At the r2SCAN+rVV10 with HSE06 band edges level, the Au (001)/wurtzite-type ZnO (10−10) interface shows a barrier height ΦBn of 0.68 eV. Measurements on Au on ZnO find a Schottky barrier for electrons of 0.66 eV (film, (0001) face, N-doped, Zn-polar, grown at 300 C, ideality factor 1.8, I-V). At the r2SCAN+rVV10 with HSE06 band edges level, W(110) on ZrSiO4(100) (zircon structure) shows a barrier height ΦBn of 1.92 eV. According to r2SCAN+rVV10 with HSE06 band edges, the Li (110)/rhombohedral oxyfluoride-type YOF (0001) interface has a barrier height ΦBn of 1.13 eV. At the r2SCAN with HSE06 band edges level, an Ir/BP (001) Schottky contact (remark: this method failed a lab check: a barrier's change between two contacts on one III–V crystal; this method failed a lab check: a barrier's change between two nitrides or other such compounds on Si or Ge) shows a barrier height ΦBn of 1.18 eV and a barrier height ΦBp of 0.77 eV. At the r2SCAN with hybrid band edges level, the 4H-SiC–a-Ge0.9Dy0.1O1.95 interface (remark: a learned potential made the glass; this method failed a lab check: barrier for electrons; 4f levels left out) shows an electron tunneling barrier of 0.135 eV. According to r2SCAN with hybrid band edges, the monolayer WSe2–a-B0.6Sc0.4O1.5 interface (remark: a learned potential made the glass; this method failed its lab check) has an electron tunneling barrier of 2.166 eV and a hole tunneling barrier of 3.831 eV. According to r2SCAN with HSE06 band edges, a TiH2/β-Ga2O3 (100) Schottky contact (remark: this method failed its lab check) has a barrier height ΦBn of 0.34 eV and a barrier height ΦBp of 3.85 eV. At the r2SCAN+rVV10 with HSE06 band edges level, a Cr (110)/MgB7 (010) stack (remark: this method failed a lab check: a barrier's change between two metals on one substrate) shows a barrier height ΦBn of 1.12 eV and a barrier height ΦBp of 1.03 eV. At the r2SCAN with HSE06 band edges level, an Y5Sn3/GaN (000-1) Schottky contact (remark: this method failed its lab check) shows a barrier height ΦBn of 0.92 eV and a barrier height ΦBp of 2.23 eV. According to r2SCAN with HSE06 band edges, a CoSi/InAs (001) Schottky contact (remark: this method failed a lab check: a barrier's change between two contacts on one III–V crystal; this method failed a lab check: a barrier's change between two nitrides or other such compounds on Si or Ge) has a barrier height ΦBn of -0.32 eV and a barrier height ΦBp of 0.57 eV. According to r2SCAN with HSE06 band edges, a HfGe/AlSb (001) Schottky contact (remark: this method failed its lab check) has a barrier height ΦBn of 0.87 eV and a barrier height ΦBp of 0.71 eV. According to r2SCAN with HSE06 band edges, a Pd2Si/CdS (0001) Schottky contact (remark: this method failed a lab check: a barrier's change between two contacts on one III–V crystal; this method failed a lab check: a barrier's change between two nitrides or other such compounds on Si or Ge) has a barrier height ΦBn of 0.35 eV and a barrier height ΦBp of 1.81 eV.